Computed values

GGA-PBE run on ilmenite CdSnO3 (space group R-3), (11-20) surface, 11.0 Å film finished: ionization potential (IP) = 6.7 eV